Simulation summary

[optB88-vdW] wurtzite GaP (P6_3mc), +0.75% (10-10) biaxial strain: E_strained − E_unstrained = 1.126 meV per atom, avg. in-plane stress (+ = tension) = 1.275 GPa
[vdW-DF-cx] antifluorite Mg2C, -1.5% (001) biaxial strain: E_strained − E_unstrained = 5.152 meV per atom, avg. in-plane stress (+ = tension) = -4.207 GPa
[AM05] Rh4Sn3Pb5 (P-43m), uniaxial strain ε = -1.2% along [110]: E_strained − E_unstrained = 0.325 meV per atom, uniaxial stress (+ tensile, − compressive) = -0.473 GPa
[rVV10] SnO (Pmn2_1), [100]–[001] shear strain: +2.4%: E_strained − E_unstrained = 0.761 meV per atom, shear stress τ = 0.508 GPa
[PET-MAD-S 1.6 (machine-learned potential)] Rb2CaCl2I2 (I4/mmm), -1% (001) biaxial strain: E_strained − E_unstrained = 1.247 meV per atom, avg. in-plane stress (+ = tension) = -0.534 GPa
[PBEsol] InGa2BSb4 (Pm), +3% biaxial strain in the (001) plane: E_strained − E_unstrained = 15.90 meV per atom, avg. in-plane stress (+ = tension) = 3.007 GPa
[r2SCAN] CoAsS (Pmn21), +1.2% shear strain between [010] and [001]: E_strained − E_unstrained = 0.869 meV per atom, shear stress τ = 1.580 GPa
[PET-MAD-S 1.6 (machine-learned potential)] RbLiZnS2 (C2/c), +1.5% (100) biaxial strain: E_strained − E_unstrained = 1.792 meV per atom, avg. in-plane stress (+ = tension) = 0.840 GPa
[vdW-DF2] MgHgSn2As3P (P1), +2.25% (001) biaxial strain: E_strained − E_unstrained = 4.829 meV per atom, avg. in-plane stress (+ = tension) = 1.109 GPa
[r2SCAN] CsRbNaAlH6 (F-43m), -1% (001) biaxial strain: E_strained − E_unstrained = 0.434 meV per atom, avg. in-plane stress (+ = tension) = -0.472 GPa
[r2SCAN+D3(BJ)-ATM] stannite-type Cu2CdGeTe4, uniaxial strain ε = -0.8% along [001]: E_strained − E_unstrained = 0.216 meV per atom, uniaxial stress (+ tensile, − compressive) = -0.298 GPa
[PBEsol] ZrGe2O6 (P-31m), +4.5% shear strain between [11-20] and [0001]: E_strained − E_unstrained = 9.669 meV per atom, shear stress τ = 6.597 GPa
[HSE06] Ba6Sr2MgCa3 (Imm2), uniaxial ε_[100] = +1.5%, ε_⊥ = 0: E_strained − E_unstrained = 0.799 meV per atom, uniaxial stress (+ tensile, − compressive) = 0.288 GPa
[BEEF-vdW] MnGaGe (P4/nmm), -0.8% uniaxial strain along [100] (remark: doubtful): E_strained − E_unstrained = 0.333 meV per atom, uniaxial stress (+ tensile, − compressive) = -0.745 GPa
[SG4] scheelite-type ScVO4, +0.75% (001) biaxial strain: E_strained − E_unstrained = 1.039 meV per atom, avg. in-plane stress (+ = tension) = 2.431 GPa
[PBEsol] HgBe4S5 (I-4m2), -2% uniaxial strain along [110]: E_strained − E_unstrained = 1.795 meV per atom, uniaxial stress (+ tensile, − compressive) = -1.764 GPa
[PBEsol] SrCaO2 (R-3m), -1.5% (11-20) biaxial strain: E_strained − E_unstrained = 4.944 meV per atom, avg. in-plane stress (+ = tension) = -3.331 GPa
[PBEsol+U] delafossite LaCuO2 (R-3m), -2.4% (0001) biaxial strain: E_strained − E_unstrained = 12.01 meV per atom, avg. in-plane stress (+ = tension) = -4.497 GPa
[GFN1-xTB (tight binding)] Ti2N (P-3m1), [11-20]–[1-100] shear strain: +1.2%: E_strained − E_unstrained = 0.503 meV per atom, shear stress τ = 1.092 GPa
[rev-vdW-DF2] Pb4CdSTe4 (R3m), [11-20]–[1-100] shear strain: +1.2%: E_strained − E_unstrained = 0.239 meV per atom, shear stress τ = 0.199 GPa
[r2SCAN] GaAl3As4 (P-43m), +3% (001) biaxial strain: E_strained − E_unstrained = 14.36 meV per atom, avg. in-plane stress (+ = tension) = 3.279 GPa
[SCAN+rVV10] BaCN2 (R-3m), +1% (0001) biaxial strain: E_strained − E_unstrained = 0.640 meV per atom, avg. in-plane stress (+ = tension) = 0.700 GPa
[SCAN+rVV10] wurtzite BeTe (P6_3mc), +1.2% (0001) biaxial strain: E_strained − E_unstrained = 2.968 meV per atom, avg. in-plane stress (+ = tension) = 1.722 GPa
[MEAM (force field)] omega-Ti, uniaxial strain ε = -1.5% along [0001]: E_strained − E_unstrained = 2.328 meV per atom, uniaxial stress (+ tensile, − compressive) = -2.829 GPa
[SG4] ZnTiN2 (I-42d), +1.5% biaxial strain in the (001) plane: E_strained − E_unstrained = 2.450 meV per atom, avg. in-plane stress (+ = tension) = 2.258 GPa
[PET-MAD-S 1.6 (machine-learned potential)] Mg3ZnO4 (P4/mmm), uniaxial strain ε = -3% along [100]: E_strained − E_unstrained = 8.507 meV per atom, uniaxial stress (+ tensile, − compressive) = -9.966 GPa
[r2SCAN+D3(BJ)-ATM] FrGaO2 (I-42d), -3.6% biaxial strain parallel to (001), zero out-of-plane strain: E_strained − E_unstrained = 29.80 meV per atom, avg. in-plane stress (+ = tension) = -7.894 GPa
[MACE-MPA-0 (machine-learned potential)] TiVGe (I4/mmm), +1% uniaxial strain along [100]: E_strained − E_unstrained = 0.529 meV per atom, uniaxial stress (+ tensile, − compressive) = 1.108 GPa
[PBEsol] Mg2ZnCdPt2O8 (Imm2), uniaxial strain ε = +0.5% along [010]: E_strained − E_unstrained = 0.198 meV per atom, uniaxial stress (+ tensile, − compressive) = 1.106 GPa
[SCC-DFTB (tight binding)] cubic diamond (C), uniaxial ε_[111] = +2.4%, ε_⊥ = 0: E_strained − E_unstrained = 13.06 meV per atom, uniaxial stress (+ tensile, − compressive) = 29.77 GPa
[HSE06] YPdP (P63/mmc), +2% biaxial strain in the (0001) plane: E_strained − E_unstrained = 14.13 meV per atom, avg. in-plane stress (+ = tension) = 5.832 GPa
[LDA] MgZnSe2 (P-4m2), +0.75% (001) biaxial strain: E_strained − E_unstrained = 0.467 meV per atom, avg. in-plane stress (+ = tension) = 0.461 GPa